Compound & System & Functional & Remark & ¹⁷O QCC (C_Q) [MHz] \\
\hline
a-InGaZnO4 at a low density of 5.24 g/cm³ & O atom (bonded to 1 In and 2 Ga at 1.87 to 2.20 Å), quenched structure 5, no defects & HSE06 on r²SCAN geometries & such values missed their lab check; a learned potential made the glass & 6.88 \\
amorphous In-Ga-Zn-O (In:Ga:Zn = 2:1:1) & O atom (bonded to 1 In, 2 Ga and 1 Zn; 2.65 Å from the defect) at interstitial H (charge -1; as H on metal; nearest metals Zn at 1.6 Å, In at 2.1 Å, Ga at 2.7 Å, Zn at 2.8 Å and In at 3.2 Å) & HSE06 on r²SCAN geometries & such values missed their lab check; a learned potential made the glass; usually not the lowest form at this charge; the sign means little, as η is near 1 & -3.42 \\
amorphous In-Ga-Zn-O (In:Ga:Zn = 2:1:2) & O atom (bonded to 1 In, 2 Ga and 1 Zn at 1.84 to 2.32 Å), quenched structure 2, no defects & HSE06 on r²SCAN geometries & such values missed their lab check; a learned potential made the glass & 2.53 \\